Calculated properties

At the DFT-r2SCAN level, SrZrP₂ [R-3m] shows a phonon mean free path at 50% cumulative lattice thermal conductivity at 600 K (BTE, r2SCAN) of 13.0 nm and a four-phonon (4ph) share of scattering among the phonons responsible for heat transport at 600 K from the Peierls–Boltzmann equation in r2SCAN of 11.0 %.